Y4Cu3AgSn2 (Cm) | HISS | theoretical energy gap 0.0 eV
zinc-blende cadmium sulphide (F4̄3m), shear strain of +4.5% between the [001] and [110] directions | HSE06 hybrid DFT | theoretical energy gap 2.0 eV [measured: unstrained CdS (sphalerite, F-43m): band gap 2.4 eV]